Calculated properties

compound & case & method & remark & electric quadrupole coupling constant C_Q of the O-17 nucleus [MHz] \\
\hline
amorphous InGaZnO4 & O atom (bonded to 2 In and 2 Zn; 3.63 Å from the defect) at an O vacancy (charge 0; the missing O was bonded to 3 In and 1 Zn; nearest metals Zn at 1.6 Å, In at 1.6 Å, In at 2.3 Å, In at 2.5 Å and Ga at 3.6 Å) & HSE06 on r2SCAN geometries & such values missed their lab check; a learned potential made the glass; the sign means little, as η is near 1 & 2.84 \\